HISS+SOC predicts that ordered AgCdInTe0.5Se2.5 (P1) has a volume per atom of 29 Å^3/atom.